According to PET-OMAD-S (machine-learned potential), monoclinic MoSi₄W (P2) (remark: without LO-TO splitting) has a highest zone-center phonon frequency of 425 cm⁻¹. According to Stillinger-Weber (force field), monoclinic Cd₂Hg₂STe₃ (Pm) (remark: without LO-TO splitting) has a highest zone-center phonon frequency of 329 cm⁻¹. According to PET-OMAD-S (machine-learned potential), ε-titanium hydride (remark: without LO-TO splitting) has a highest zone-center phonon frequency of 1338 cm⁻¹. At the MACE-MPA-0 (machine-learned potential) level, orthorhombic Al₂Au₃Co₃ (Fmmm) (remark: without LO-TO splitting) shows a highest zone-center phonon frequency of 272 cm⁻¹. At the DFT-PBEsol level, Co2GeSi (P21) (-1.2% uniaxial strain along [001]) (remark: without LO-TO splitting) shows a highest zone-center phonon frequency of 427 cm⁻¹. At the DFT-PBEsol level, cubic Co₃Fe₄Ni (Im3̄m) (remark: without LO-TO splitting) shows a highest zone-center phonon frequency of 313 cm⁻¹. According to DFT-PBEsol, tetragonal AgAlCo (I4mm) (remark: without LO-TO splitting) has a highest zone-center phonon frequency of 315 cm⁻¹. At the PET-OMat-S (machine-learned potential) level, CoPtNi2 (R3m) (remark: without LO-TO splitting) shows a highest zone-center phonon frequency of 276 cm⁻¹. According to DFT-PBEsol, cubic tungsten trioxide (Pm3̄m) (+2.4% uniaxial strain along [111]) (remark: without LO-TO splitting) has a highest zone-center phonon frequency of 602 cm⁻¹. According to Stillinger-Weber (force field), monoclinic Hg₄SSe₃ (Cm) (remark: without LO-TO splitting) has a highest zone-center phonon frequency of 331 cm⁻¹. At the PET-OMAD-S (machine-learned potential) level, monoclinic Bi₂Br₃P₃Sb₂ (Cm) (remark: without LO-TO splitting) shows a highest zone-center phonon frequency of 330 cm⁻¹. At the SevenNet-0 (machine-learned potential) level, cubic perovskite potassium cadmium fluoride (remark: without LO-TO splitting) shows a highest zone-center phonon frequency of 379 cm⁻¹. According to DFT-PBEsol, orthorhombic Al₃As₂P (Imm2) (-1.5% uniaxial strain along [010]) (remark: without LO-TO splitting) has a highest zone-center phonon frequency of 423 cm⁻¹. At the DFT-PBEsol level, orthorhombic Al₂GaSb₃ (Imm2) (remark: without LO-TO splitting) shows a highest zone-center phonon frequency of 313 cm⁻¹. At the EAM (force field) level, B2 CoAl (Pm-3m) (+2% uniaxial strain along [111], other dimensions held) (remark: without LO-TO splitting) shows a highest zone-center phonon frequency of 369 cm⁻¹. According to MACE-MPA-0 (machine-learned potential), monoclinic LaO₈P₃ (Cm) (remark: without LO-TO splitting) has a highest zone-center phonon frequency of 1239 cm⁻¹.